First-principles data

| Crystal | Case | Method | Remark | Arrhenius desorption energy E_des of the gaseous product, T = 250 °C [eV] | log10(k_des/s⁻¹) of the gaseous product at 250 °C |
|---|---|---|---|---|---|
| amorphous HfO2 with 6.7 OH per nm² | reaction [C6H6N]* + GaCl3 → Cl* + [C6H6N]GaCl2 at a full inhibitor layer of aniline (bound by aniline + OH* → C6H6N* + H2O; 4.2 per nm²), 1.19 nm² cell, gas at 10 Pa | transition-state theory on optB88-vdW//r2SCAN+rVV10 | not checked against measurements; in the adsorbed product the ligand only bridges to the surface; one patch of a glass that a learned potential made; with estimated vibrations | 1.14 | 8.7 |